vacancy-ordered double perovskite Cs2TeCl6 (space group Fm-3m), (331) surface, ending in 2 Cl (out of CsCl3) over CsCl (out of CsCl3) and Te, from the bulk band edges; HSE06; electron affinity: 3.57 eV
C16H12CoN6S2 (space group C2/c), (110) surface, ending in S over H and CH2, from the bulk band edges; r2SCAN+rVV10; electron affinity: 4.19 eV
BaSrHf2O6 (space group I-42m, No. 121), (110) face, BaSrO2 termination above O, from the bulk band edges; HSE06; electron affinity: -0.65 eV
SrSnSi3O9 (space group P-6c2), (11-20) surface, ending in SiO2 over O, from the bulk band edges; HSE06; electron affinity: 3.34 eV
BiAs3S6 (space group P21/m, No. 11), (001) face, S termination above As, S and As, from the bulk band edges; HSE06; electron affinity: 4.29 eV
magnesium indium oxide (space group P4122, No. 91), (210) face, a half-occupied layer of Mg2O4 termination above MgIn3O4, from the bulk band edges; r2SCAN; electron affinity: 4.57 eV
boron thiophosphate (space group I222, No. 23), (001) face, 2 S termination above BP, from the bulk band edges; HSE06; electron affinity: 3.48 eV
stannous sulfate (space group Pnma, No. 62), (100) face, O (out of SO) termination above S (out of SO) and 2 O, from the bulk band edges; HSE06; electron affinity: 3.48 eV